DFT results

MACE-MPA-0+D3(BJ) (machine-learned potential) gives KO₆ScTi₂ (Amm2) a lowest ω_opt(Γ) (< 0 if imaginary) of -28.46 cm-1.

DFT (LDA) predicts that γ-TiAl (P4/mmm) (+1.2% biaxial strain in the (100) plane) has a lowest ω_opt(Γ) (< 0 if imaginary) of 262.2 cm-1.

PET-OMAD-S (machine-learned potential) gives CHf₄Mo₂N₅ (P3̄m1) a lowest ω_opt(Γ) (< 0 if imaginary) of 52.96 cm-1.

DFT-PBE gives InNaS₂ (R3̄m) (remark: doubtful) a lowest ω_opt(Γ) (< 0 if imaginary) of 146.4 cm-1.

DFT-PBE predicts that ordered Hf₀.₈Zr₀.₂C (I4/mmm) has a lowest ω_opt(Γ) (< 0 if imaginary) of 92.70 cm-1.

DFT-PBE gives Cd₂HgS₂Se (P3m1) ((0001)-plane biaxial strain: -0.8%) a lowest ω_opt(Γ) (< 0 if imaginary) of 25.64 cm-1.

DFT-r2SCAN predicts that Ag₂GeLi (Fm3̄m) (lattice fixed to that of LiAg₂In) has a lowest ω_opt(Γ) (< 0 if imaginary) of 64.50 cm-1.

PET-OMat-S (machine-learned potential) gives CuAu-ordered In₀.₅Ga₀.₅Sb (under uniaxial strain of +2% in the [110] direction) a lowest ω_opt(Γ) (< 0 if imaginary) of 40.45 cm-1.

PET-OMat-S (machine-learned potential) predicts that CN₄Zr₅ (I4/m) has a lowest ω_opt(Γ) (< 0 if imaginary) of 158.4 cm-1.

DFT-PBEsol gives Al₃As₂Sb (P3m1) (+1% (0001) biaxial strain, out-of-plane dimension fixed) a lowest ω_opt(Γ) (< 0 if imaginary) of 36.40 cm-1.

DFT-PBEsol predicts that CuAu-ordered CuInS2 (P-4m2) (+2% uniaxial strain along [100]) has a lowest ω_opt(Γ) (< 0 if imaginary) of 64.21 cm-1.

DFT-PBE predicts that InN₃ScY (P3m1) has a lowest ω_opt(Γ) (< 0 if imaginary) of 98.23 cm-1 and a direction-averaged optical dielectric constant of 9.346.

DFT-PBEsol gives ordered Cd₀.₅Zn₀.₅S (P3m1) (-3% (112̄0) biaxial strain, out-of-plane dimension fixed) a lowest ω_opt(Γ) (< 0 if imaginary) of 43.15 cm-1.

DFT-PBEsol predicts that InN₃Y₂ (P3̄m1) (at a pressure of 5 GPa) has a lowest ω_opt(Γ) (< 0 if imaginary) of 103.8 cm-1 and a direction-averaged optical dielectric constant of 9.091.

TPSS gives a nanosheet of O₂Ti a lowest ω_opt(Γ) (< 0 if imaginary) of 218.7 cm-1.

DFT-PBEsol predicts that ordered Sn₀.₅Si₀.₅O₂ (Cmmm) (shear strain of +2.25% between the [100] and [010] directions) has a lowest ω_opt(Γ) (< 0 if imaginary) of 138.2 cm-1.